Q: What does GGA-PBEsol give for rhombohedral Al₄HfZrC₅ (space group R3m)?
A: The ΔHf is -0.43 eV/atom.

Q: What does GGA-PBE give for rhombohedral RuNiCu₂ (space group R3m)?
A: The ΔHf is 0.12 eV/atom.

Q: What does MACE-MPA-0 (machine-learned potential) give for tetragonal MgP₂O₆ (space group P4₂/mnm)?
A: The ΔHf is -2.07 eV/atom.

Q: What does PET-OMAD-S (machine-learned potential) give for rhombohedral Sn₃Si₃N₈ (space group R3)?
A: The ΔHf is -0.35 eV/atom.

Task: estimate the PET-OMat-S (machine-learned potential) result for orthorhombic TiRuNi₂Si₈ (space group Cmmm).
Answer: ΔHf -0.30 eV/atom

Q: What does GGA-PBEsol give for orthorhombic Ti₂PtNiSi₂ (space group Pmn2₁)?
A: The ΔHf is -0.99 eV/atom.

Q: What does r²SCAN give for trigonal Ag₂CuSn (space group P3m1)?
A: The ΔHf is 0.21 eV/atom.

Q: What does SevenNet-l3i5 (machine-learned potential) give for Lu2O3 (space group R-3c)?
A: The ΔHf is -3.66 eV/atom.
In experiments on Lu2O3 (cubic, Ia-3), the formation enthalpy is -1878.2 kJ/mol (298 K).

Q: What does GGA-PBEsol give for monoclinic FeAuB₈ (space group C2/m) (remark: doubtful)?
A: The ΔHf is 0.24 eV/atom.

Q: What does rev-vdW-DF2 give for hexagonal PtSeTe (space group P6̄m2)?
A: The ΔHf is -0.04 eV/atom.

Q: What does MACE-MPA-0 (machine-learned potential) give for monoclinic Ga₄SnO₈ (space group C2/m)?
A: The ΔHf is -1.97 eV/atom.

Task: estimate the PBE+D3(BJ) result for tetragonal CaHg₂Sb₂ (space group I4/mmm).
Answer: ΔHf -0.24 eV/atom

Task: estimate the r2SCAN+D4 result for trigonal NaInBr₄ (space group P3m1) (remark: doubtful: it includes the strain energy of another functional's geometry).
Answer: ΔHf -1.09 eV/atom

Task: estimate the GGA-PBEsol result for tetragonal Mn₂Co₅Ni (space group P4/mmm) (remark: doubtful).
Answer: ΔHf 0.03 eV/atom

Q: What does SCAN give for rhombohedral GeSi₉ (space group R3m) (remark: doubtful: it includes the strain energy of another functional's geometry)?
A: The ΔHf is 0.01 eV/atom.

Task: estimate the rSCAN result for monoclinic PbGe₂SiO₈ (space group C2) (remark: doubtful: it includes the strain energy of another functional's geometry).
Answer: ΔHf -1.76 eV/atom

Q: What does GGA-PBE give for rhombohedral NaLiTaNbO₆ (space group R3)?
A: The ΔHf is -2.59 eV/atom.

Q: What does GGA-PBEsol give for trigonal In₂Al₄PAs₅ (space group P3m1)?
A: The ΔHf is -0.18 eV/atom.

Q: What does optB88-vdW give for tetragonal PtNiSi (space group I4̄m2) (remark: doubtful: it includes the strain energy of another functional's geometry)?
A: The ΔHf is -0.50 eV/atom.

Q: What does GGA-PBEsol give for cubic Li₃BaGaTe₄ (space group P4̄3m)?
A: The ΔHf is -0.68 eV/atom.

Task: estimate the GGA-PBE result for monoclinic KAu₃S₂ (space group C2/m).
Answer: ΔHf -0.32 eV/atom

Task: estimate the rev-vdW-DF2 result for tetragonal SiC₃ (space group P4̄m2).
Answer: ΔHf 0.40 eV/atom

Task: estimate the GGA-PBE result for orthorhombic TiWAl₂Co₂ (space group Imm2).
Answer: ΔHf -0.31 eV/atom

Task: estimate the PBE+D3(BJ) result for cubic SrSn₃ (space group Pm3̄m).
Answer: ΔHf -0.44 eV/atom